Computed values

clean (001) face of TiSi2 in the C54 structure, surface Ti atom (bonded to 8 Si, and to O of the adsorbate; 0.1 Å above the adsorbate-free surface's top heavy atom; one of 2 alike) beside intact adsorbed Si(OEt)4, surface coverage 0.64 nm⁻² by RPBE ΔSCF on r2SCAN+rVV10 geometries (remark: its lab check passed, but had no case like this; the thin slab distorts; the surface is metastable, as it has a lower form; its calibration, in a metal, may not carry over) → binding energy of the Ti 2p3/2 photoemission line (zero at the Fermi level, calibrated using one measured line) 454.17 eV
bare TiN(100) surface, surface Ti atom (bonded to 5 N, and to Al of the adsorbate; 0.1 Å below the adsorbate-free surface's top heavy atom) beside the adsorbed product of the step AlCl3 → AlCl2* + Cl*, surface coverage 0.86 nm⁻² by RPBE ΔSCF on r2SCAN+rVV10 geometries (remark: its lab check passed, but had no case like this; its calibration, in a metal, may not carry over; the product may have lower forms) → binding energy of the Ti 2p3/2 photoemission line (zero at the Fermi level, calibrated using one measured line) 454.64 eV
orthorhombic Hf0.5Zr0.5O2 between TiN(111) electrodes with 5.6 more O per nm², Ti atom (bonded to 2 N at 2.11 Å, 3 O at 2.15 to 2.25 Å and 1 Ti at 2.89 Å; 2.0 Å from the defect's centre; in the electrode's outer plane that the polarization points towards) at an N vacancy (1.1 Å into the electrode from the electrode's outer plane that the polarization points towards) in a stack by r2SCAN ΔSCF (remark: atoms' shifts narrowly missed their lab check; one small model of the interface; the oxide has a head-to-head domain wall) → Ti 2p3/2 CEBE (zero at EF, scale calibrated to one measured line) 454.62 eV, Ti 2p core-level shift relative to the mean binding energy inside the defect-free electrode -0.53 eV
pristine titanium (0001) substrate, surface Ti atom (bonded to H and 9 Ti; 0.1 Å below the adsorbate-free surface's top heavy atom) beside reacted HCOOH (split into CHO2 (on Ti) and H (on Ti)), surface coverage 0.84 nm⁻² by RPBE ΔSCF on r2SCAN+rVV10 geometries (remark: its lab check passed, but had no case like this; other products may be lower) → binding energy of the Ti 2p3/2 photoemission line (zero at the Fermi level, calibrated using one measured line) 453.56 eV, Ti 2p3/2 core-level shift with respect to the substrate line -0.17 eV